Computed values

- RbFeS2 (C2/c): MACE-MPA-0 (machine-learned potential) heat of formation -0.78 eV atom⁻¹
- SrPb$_3$S$_4$ (Cmmm), Sb$_\text{S}$ defect (next to 5 Pb and 1 Sr), sublattice concentration 1/16: MACE-MPA-0 (machine-learned potential) energy of substitution 1.90 eV